First-principles data

At the B2GP-PLYP-D3(BJ)//ωB97X-D3(BJ) level, the gas-phase ion-pair formation e⁻ + BiCl2 → BiCl⁺ + Cl⁻ + e⁻ (remark: not checked against measurements) shows a reaction threshold energy from thermochemistry at 0 K of 7.35 eV.
According to DFT (r2SCAN), an In atom (bonded to 5 O at 2.08 to 2.31 Å) in amorphous phase of In-Ga-Zn-O with 1:1:4 cation stoichiometry (defect-free quenched configuration #2) (remark: such values missed their lab check, which had only other elements; a learned potential made the glass) has a ¹¹⁵In nuclear quadrupole coupling constant (C_Q) of -211 MHz and a quadrupole asymmetry parameter η of 0.85.
According to hybrid DFT (HSE06), O vacancy in the vicinity of the a-InGaZn₄O₇/a-HfO₂ interface (in the amorphous InGaZn₄O₇, 0.9 Å away from interface 2) (remark: one site in one model; shallow levels aren't counted; a nearby site is lower; a lower state of another sort isn't counted; a lower structure may be missing) has a q(EF = E_VBM), a-InGaZn₄O₇ of 2 e and a q(EF = E_CBM), a-InGaZn₄O₇ of 0.00 e.
At the r2SCAN+rVV10//rev-vdW-DF2 level, the reaction CH2CHC* → CHCHC* + H* on Sc/Si-terminated ScSi(010) (axes c < a < b) (remark: not checked against measurements) shows a reaction energy for separately adsorbed reactants and products of -0.23 eV.
At the rev-vdW-DF2//r2SCAN+rVV10 level, the reaction O-H* + O-SiH2Cl* → (O)2SiH2* + HCl (later ligand exchange; following O-H* + SiH2Cl2 → O-SiH2Cl* + HCl; the grafted Si is bonded to one O of the surface) on non-crystalline InGaZnO₄ with 6.9 surface OH per nm² (in-plane supercell area 1.16 nm²) (remark: not checked against measurements; may be largely strain; one patch of a glass that a learned potential made) shows a ΔE to the non-interacting products (reaction energy) of 0.52 eV, a ΔEr to the adsorbed product state, prior to desorption of 0.15 eV and an E_des of the gaseous product of 0.37 eV.
According to LC-ωPBE-D3(BJ)/SMD//B3LYP-D4, the wet-etch reaction in which aqueous OH⁻ breaks the Si-Si bond of silicon modeled as a Si(OH)₂F-SiH₃ cluster (3 additional explicit water molecules, 1 M etchant, associative mechanism) (remark: this method missed its lab check; the change with temperature is unreliable) has a common logarithm of the transition-state theory (TST) rate per bond per second in 1 molar etchant at 80 °C of 5.5.
According to DD-r2SCAN, an interstitial Mn atom in Ge (overall spin moment 5 μB when the defect charge is +2, 4 μB when it is +1) has a trap level Et − Ev (+2/+1) of 0.36 eV and a trap depth Ec − Et (+2/+1) of 0.35 eV.
At the PBEsol on rescaled r2SCAN geometries level, H at a vacancy trap on the Zr sublattice of ZrSi₂ in Cmcm, no. 63 (H with 1 Si and 1 Zr neighbors, including Zr vacancy formation, chemical potentials from gaseous H₂ for H and the pure element for Zr) (remark: not checked against measurements) shows an E_sol (no ZPE) of 4.12 eV.
According to r2SCAN+rVV10, adsorbed SiI₄ on hydroxylated alpha-Al₂O₃(0001), 15.3 bridging OH/nm² (molecular adsorption, coverage 0.73 nm⁻²) has a total Bader charge summed over the adsorbate atoms, net of nuclear charge of 0.06 e and a shift in the local vacuum level above the surface upon adsorption of -0.05 eV.
At the optB88-vdW//rev-vdW-DF2 level, the reaction SiH3Cl* → SiH3* + Cl* on Mo(111) (remark: the same calculation in rev-vdW-DF2 missed its lab check; it probably has a faster way to split) shows an Ea from the adsorbed reactant of 0.07 eV and a transition-state level on the energy profile, with the gas-phase reactant as zero of -1.78 eV.
According to r2SCAN ΔSCF on HSE06 geometries, an N atom (bonded to 3 Si at 1.74 to 1.79 Å; 3.2 Å from the defect's centre; 2.1 Å into the amorphous SiO2 from the interface) at a Si dangling bond (backed by three Si, a centre of the Pb family) (charge -1; 1.0 Å into the Si from the interface) in a stack of nitrided SiO2 on Si(001) (remark: atoms' shifts narrowly missed their lab check; one small model of the interface) has a Si-VBM-referenced N 1s binding energy Eb with single-line calibration to experiment of 397.25 eV.
According to HSE06 ΔSCF on r2SCAN+rVV10 geometries, an O atom (in ClMoO2; bonded to Mo, and to Y of the surface) of reacted MoO2Cl2 (split into ClMoO2 (on O and Y) and Cl (on Y)) on bare (111) slab of bixbyite-phase Y₂O₃ (at a coverage of 0.52/nm²) (remark: not checked against measurements; other products may be lower; less sure, as electrons probably drifted into a level that the hole pulls down) has an O 1s core-level shift (CLS) from the line of O bound to Mo in gas-phase MoO₂Cl₂ of -3.48 eV.
At the B2GP-PLYP-D3(BJ)//ωB97X-D3(BJ) level, the electron-induced loss of a singly charged chlorine cation from gas-phase CoCl₂Br leaving neutral CoClBr and 2 free electrons (remark: not checked against measurements) shows a reaction threshold energy from thermochemistry at 0 K of 14.60 eV.
According to RPBE on r2SCAN geometries, a Si-on-Ta substitution in Ta₄N₅ in I4/m, no. 87 (chemical potentials bounded by the elemental phases or spontaneous vacancy formation, competing compounds not considered) (remark: not checked against measurements) has a solution energy of Si under Ta-rich conditions, relative to bulk Si of 2.63 eV and a solution energy of Si under N-rich conditions, relative to bulk Si of 0.86 eV.
According to HSE06 on r2SCAN geometries, a Ga atom (bonded to 5 O; 2.79 Å from the defect) at interstitial H (charge +1; as a hydroxyl; nearest metals Ga at 2.4 Å, Ga at 2.6 Å, Ga at 2.6 Å, Ga at 2.8 Å and Ga at 3.4 Å) in amorphous Ga-Zn-O with Ga:Zn = 5:1 (remark: such values missed their lab check; a learned potential made the glass; includes a lasting rearrangement of the glass) has a ⁷¹Ga quadrupolar coupling constant C_Q of 18.0 MHz.
According to HSE06-D3(BJ)//r2SCAN+rVV10, the reaction Al(CH3)3(g) → Al(CH3)2* + CH3* (dissociative adsorption; Al(CH3)2 goes to the As atom and CH3 to the Al atom) at two bonded surface atoms (bare Al and bare As) on bare AlAs(110) (in-plane supercell area 1.36 nm²) (remark: r2SCAN+rVV10 missed its lab check on barriers) has an activation energy from the adsorbed state of 0.32 eV, an apparent barrier referenced to separated reactants of -1.50 eV, an energy barrier of the reverse step of 0.34 eV and an energetic span of the reaction path (largest rise from any state to a later one) of 0.32 eV.